Calculated properties

At the HSE level, the complex formed by Si on the Y site and a vacancy on the O sublattice in cubic yttrium oxide in #206 (charge 0, spin 1/2, on the Y site with 6 O at a mean 2.28 Å, about C1 symmetry, nucleus: Y with 5 O at 2.21 to 2.32 Å, 3.22 Å from the atom with the most spin) (remark: this charge is never the stable one) shows a net spin on the atom (in its Voronoi cell) of 0.070 electrons, a net p spin on the atom (in its PAW sphere) of 0.008 electrons, a net d spin on the atom (in its PAW sphere) of 0.033 electrons and a net f spin on the atom (in its PAW sphere) of 0.003 electrons.

At the PBEsol on HSE06 geometries level, the complex formed by S on the O site and S on the O site in α-quartz silica in #154 (charge +1, spin 1/2, about C2 symmetry, nucleus: Si with 3 O at 1.59 to 1.60 Å and 1 S at 2.15 Å, 2.15 Å from the atom with the most spin, mean of 2 alike) shows a net spin on the atom (in its Voronoi cell) of 0.014 electrons.

At the r²SCAN on HSE06 geometries level, In on P's site in zinc-blende InP in F-43m (charge +2, spin 1, about C3v symmetry, nucleus: In with 3 P at 2.52 to 2.55 Å and 1 In at 2.85 Å, 2.85 Å from the atom with the most spin, mean of 3 alike) (remark: the ground state is unsure) shows a net spin on the atom (in its Voronoi cell) of 0.171 electrons.

At the HSE level, Mg on the Si site in 3C-silicon carbide in #216 (3C polytype, charge -1, spin 1/2, about C3v symmetry, nucleus: Si with 4 C at 1.86 to 1.89 Å, 1.86 Å from the atom with the most spin, mean of 3 alike) shows a net spin on the atom (in its Voronoi cell) of 0.003 electrons, a net s spin on the atom (in its PAW sphere) of -0.003 electrons, a net p spin on the atom (in its PAW sphere) of -0.007 electrons and a net d spin on the atom (in its PAW sphere) of 0.009 electrons.